r²SCAN+rVV10 gives a parallel bilayer of WSi2N4 sliding from AbBcBbA BcCaCcB to AbBcBbA CaAbAaC stacking (at -4% biaxial strain, sites lettered from the bottom, anions in capitals) (remark: not checked against measurements) a maximum shear stress along the interlayer sliding path of 440 MPa, a monolayer 2D elastic constant C11 of 757.1 N/m and a monolayer 2D elastic constant C12 of 254.4 N/m. DFT (LDA) predicts that an antiparallel bilayer of CdI2-type ZnCl2 on HfS2 sliding from AbC AcB to AbC BaC stacking (sites lettered from the bottom, anions in capitals, strained to a common lattice) (remark: not checked against measurements) has a theoretical interlayer shear strength, sliding out of AbC AcB stacking of 336 MPa. DFT (LDA) predicts that a bilayer of SnSSe (S-Sn-Se from the bottom) sliding from AbC AbC to AbC BcA stacking (sites lettered from the bottom, anions in capitals) (remark: not checked against measurements) has an interlayer shear strength τ_s out of AbC AbC stacking of 649 MPa.